Computed values

Nb9TeSe5 (space group Fmm2) / rev-vdW-DF2 / mixing energy relative to Nb3Te2 and Nb3Se2 in the I4/mmm structure: 3.299 meV/atom
Nb9Te4Se2 (space group C2/m) / r²SCAN+D3(BJ) / mixing energy relative to Nb3Te2 and Nb3Se2 in the I4/mmm structure: 4.307 meV/atom